compound & space group & system & method & remark & result \\
\hline
cesium mercury thallium chloride (CsHgTlCl₆) & P312 & (112̄0) facet, 13.7 Å slab & DFT-r2SCAN & - & electron affinity (EA) 4.87 eV \\
lutetium copper oxide (LuCu₆O₈) & Fm3̄m & - & DFT-r2SCAN & - & D(E) averaged from about 0.4 eV below to about 0.4 eV above EF 0.431 states/eV per atom \\
MgAu6In & P-6m2 & neutral Au interstitial, 24-atom cell & DFT-r2SCAN & - & largest atomic shift in the host crystal 0.687 Å \\
copper hafnium sulfide (Cu₂HfS₃) & P2₁/m & - & SevenNet-l3i5 (machine-learned potential) & - & formation energy per atom -0.90 eV/atom \\
PdSn intermetallic & P6₃/mmc & (101̄0) facet, 3.5 Å slab & optB88-vdW & - & vacuum work function 4.58 eV \\
(110) Rb₂PdF₃Cl surface & Amm2 & 7.1 Å slab & DFT-HSE06 & - & ⟨dNN⟩ 2.209 Å; distance between the top and bottom atomic planes of the slab 6.555 Å; shortest interatomic contact 1.956 Å \\
Mo₃WSe₆S₂ & Cm & - & r2SCAN+D3(BJ) & - & formation energy per atom -0.80 eV/atom \\
Rb₂ZrBrCl₅ & I4mm & - & DFT-r2SCAN & - & V/N 30.4 Å³/atom \\
tungsten nitride (WN) & Pm3̄m & N-site C, 1/12 substitution & rMS-RPBEl & doubtful: it includes the strain energy of another functional's geometry & substitution energy E_sub 1.81 eV \\
Co₂₁Ni₂Pt intermetallic & Immm & - & DFT-PBEsol & - & V/N 10.6 Å³/atom \\
In₃Al₄As₄Sb₃ & P1 & - & DFT-r2SCAN & - & length of lattice vector a 4.289 Å; b lattice parameter 4.289 Å; c 24.70 Å \\
Zn₄SbP₃I₄ & Cm & - & r2SCAN+D3(BJ) & - & reflectivity at 589 nm 22.73 %; index of refraction at 589 nm 2.811; Im(ñ) at 589 nm 0.163; index of refraction at 193 nm 1.664; Im(ñ) at 193 nm 1.828 \\
MgZn2O3 & Pmn21 & neutral Zn-on-Mg antisite, 48-atom cell, from the pure elements & DFT-r2SCAN & - & E_form 2.40 eV \\
Sc₄RuIr₃ intermetallic & I4/mmm & neutral Ru antisite on the Ir site (site 2 of 2), calculated in a cell of 32 atoms & DFT-r2SCAN & - & mean radial shift ⟨Δr⟩ of the defect's first neighbours (negative if inward) -0.018 Å; largest atomic shift in the host crystal 0.018 Å \\
Ba₂Mg₂Ga intermetallic & C2/c & (010) facet, 11.1 Å slab & r2SCAN+D3(BJ) & doubtful: it includes the strain energy of another functional's geometry & γ_surf 0.69 J m-2 \\
Co₃Pt intermetallic & I4/mmm & - & DFT-r2SCAN & - & length of lattice vector a 3.674 Å; c 14.44 Å \\